Calculated properties

Q: What does HSE06 on r2SCAN geometries give for an O atom (bonded to 2 In and 1 Ga at 1.80 to 2.15 Å) in low-density a-InGaZnO4 (ρ = 5.53 g/cm³) (sample 2, generated by quenching, no defect introduced) (remark: such values missed their lab check; a learned potential made the glass)?
A: The quadrupole coupling C_Q of ¹⁷O is 6.17 MHz.

Q: What does r2SCAN meta-GGA give for an O atom (bonded to 4 In at 2.10 to 2.30 Å) in amorphous indium gallium oxide with an atomic In:Ga ratio of 3:1 (sample 4, generated by quenching, no defect introduced) (remark: such values missed their lab check; a learned potential made the glass)?
A: The quadrupole coupling C_Q of ¹⁷O is -1.89 MHz and the field-gradient asymmetry η is 0.61.

Q: What does LAK on r2SCAN geometries give for an O atom (neighbours Ga at 1.93 Å (which has 4 O), Zn at 1.97 Å (4 O), In at 2.24 Å (5 O), In at 2.25 Å (4 O); 2.79 Å from the defect) at an O vacancy (charge 0; the missing O was bonded to 1 In and 2 Ga; nearest metals In at 1.1 Å, Ga at 1.5 Å, Ga at 3.2 Å, Ga at 3.3 Å and Ga at 3.4 Å) in amorphous oxide with a metal composition of In:Ga:Zn = 1:4:1 (remark: such values missed their lab check; a learned potential made the glass; includes a lasting rearrangement of the glass)?
A: The quadrupole coupling C_Q of ¹⁷O is -3.20 MHz and the field-gradient asymmetry η is 0.73.

Task: estimate the HSE06 on r2SCAN geometries result for an O atom (bonded to 1 In and 2 Zn at 1.89 to 2.03 Å) in amorphous oxide with a metal composition of In:Ga:Zn = 1:1:2 (sample 5, generated by quenching, no defect introduced) (remark: such values missed their lab check; a learned potential made the glass).
Answer: quadrupole coupling C_Q of ¹⁷O 4.70 MHz

Q: What does HSE06 on r2SCAN geometries give for an O atom (bonded to 4 In at 2.01 to 2.42 Å) in a-In2O3 (sample 4, generated by quenching, no defect introduced) (remark: such values missed their lab check; a learned potential made the glass)?
A: The quadrupole coupling C_Q of ¹⁷O is 2.48 MHz.

Q: What does HSE06 on r2SCAN geometries give for an O atom (bonded to 2 Ga and 1 Zn; 3.94 Å from the defect) at an O vacancy holding one H (charge +1; as H on metal; the missing O was bonded to 1 In, 1 Ga and 1 Zn; nearest metals Ga at 1.7 Å, Zn at 1.9 Å, In at 2.9 Å, Zn at 3.5 Å and Ga at 3.5 Å) in amorphous oxide with a metal composition of In:Ga:Zn = 1:2:1 (remark: such values missed their lab check; a learned potential made the glass; includes a lasting rearrangement of the glass)?
A: The quadrupole coupling C_Q of ¹⁷O is 4.59 MHz.

Task: estimate the HSE06 on r2SCAN geometries result for an O atom (of a hydroxyl; neighbours In at 2.15 Å (which has 5 O), In at 2.25 Å (5 O), In at 2.35 Å (4 O); H at 0.981 Å; 0.98 Å from the defect) at interstitial H (charge -1; as a hydroxyl; nearest metals In at 2.5 Å, In at 2.7 Å, Zn at 2.7 Å, In at 2.8 Å and Ga at 3.0 Å) in amorphous oxide with a metal composition of In:Ga:Zn = 2:1:1 (remark: such values missed their lab check; a learned potential made the glass; metals trap two of the electrons, and in HSE06 such forms are almost never as stable as charge +1; includes a lasting rearrangement of the glass).
Answer: quadrupole coupling C_Q of ¹⁷O -5.59 MHz and field-gradient asymmetry η 0.52

Task: estimate the r2SCAN meta-GGA result for an O atom (bonded to 3 In and 1 Zn; 3.78 Å from the defect) at interstitial H (charge -1; as H on metal; nearest metals In at 1.8 Å, In at 2.0 Å, In at 2.9 Å, In at 2.9 Å and In at 3.0 Å) in amorphous In-Zn oxide (In:Zn = 1:1) (remark: such values missed their lab check; a learned potential made the glass; usually not the lowest form at this charge).
Answer: quadrupole coupling C_Q of ¹⁷O 2.30 MHz and field-gradient asymmetry η 0.74

Q: What does HSE06 on r2SCAN geometries give for an O atom (bonded to 1 In, 1 Ga and 2 Zn at 1.86 to 2.32 Å) in amorphous oxide with a metal composition of In:Ga:Zn = 1:3:2 (sample 5, generated by quenching, no defect introduced) (remark: such values missed their lab check; a learned potential made the glass)?
A: The quadrupole coupling C_Q of ¹⁷O is -3.00 MHz.